Compound; Symmetry; System; Theory; Remark; Result
zircon (ZrSiO₄); -; oxygen–silicon divacancy (V_{O}–V_{Si}), charge -3, spin 1/2, about Cs symmetry, nucleus: O with 2 Zr at 1.92 to 2.00 Å, 4.57 Å from the atom with the most spin; PBEsol on HSE06 geometries; -; "isotropic ¹⁷O hyperfine coupling a -1.07 MHz; axial ¹⁷O hyperfine coupling b (A∥ = a + 2b) -2.87 MHz; quadrupole coupling eQVzz/h of ¹⁷O 1.25 MHz; net spin on the atom (in its Voronoi cell) 0.037 electrons"
low-density amorphous InGaZnO₄ (5.53 g/cm³); -; "O atom (bonded to 1 Ga and 2 Zn; 2.76 Å from the defect) at two interstitial H from a split H2 (charge 0; as one H on metal and a hydroxyl; the metals nearest to either H are Zn at 1.7 Å, Zn at 1.7 Å, Zn at 2.3 Å, Ga at 2.4 Å and Ga at 2.6 Å)"; HSE06 on r2SCAN geometries; "such values missed their lab check; a learned potential made the glass"; quadrupole coupling C_Q of ¹⁷O 4.88 MHz
freestanding corundum-type Ga₂O₃ (α phase, R3̄c) nanosheet with (101̄0) faces and a thickness of 10 cation layers; -; 5.0 x 5.0 x 13.4 Å reference cell for hkl, uncovered surfaces; r2SCAN+rVV10; this method missed its lab check; "change from the bulk in the spacing between cation layers 1 and 2 (counted from the surface, mean of both faces) -28.4 %; change from the bulk in the spacing between cation layers 2 and 3 (counted from the surface, mean of both faces) 15.9 %; change from the bulk in the spacing between cation layers 3 and 4 (counted from the surface, mean of both faces) -6.4 %; change from the bulk in the spacing between cation layers 4 and 5 (counted from the surface, mean of both faces) 3.5 %; change from the bulk in the spacing between cation layers 5 and 6 (counted from the surface, mean of both faces) -3.3 %"
ferroelectric LiNbO₃; -; vanadium at the Nb position; r2SCAN with HSE06 band edges; "a charge may not be stable; such peaks were too low in GaN; this method missed its lab check on levels"; emission peak if radiative (hole capture at charge -1) 2.45 eV
layered hexagonal (held flat) GaN with Li on 12.5% of the cation sites and Zr on 25% of the cation sites; -; stress-free, one quasi-random Ga30Zr12Li6N48 cell; DFT (LDA); not checked against measurements; "lattice constant a 3.428 Å; lattice constant c 4.554 Å"
otherwise clean Si(001)-2×1, with its top layer of Ge; -; band of the wag of SiH2 bonded to two Ge (one mode per cell) at the reacting site before the step SiH2* → SiH* + H* (bridging neighbouring atoms of two dimers in one row (Ge and Ge)), 2.4 nm² cell; r2SCAN+rVV10; not checked against measurements; infrared intensity (per cell, field normal to the surface) 0.0 km/mol
ZnO; P63mc; wurtzite structure, under a constant hydrostatic pressure of 8 GPa, in tension along [0001], other stresses relaxed, stress and strain counted from the hydrostatic state; DFT (r2SCAN); on a coarse k-mesh that may miss the band edges; band gap (at r2SCAN's highest stress) 0.00 eV
hydroxylated m-HfO₂(1̄11) with terminal and bridging OH coverages of 2.3 and 2.3 nm⁻²; -; "C atom (bonded to H, 2 C and Hf; one of 10 alike) of intact adsorbed HfCp2Me2, θ = 0.76 nm⁻²"; r2SCAN+rVV10; -; "bond length C-H 1.08 Å; bond length C-C 1.41 Å; bond length C-Hf 2.52 Å; height above the adsorbate-free surface's top heavy atom 3.2 Å"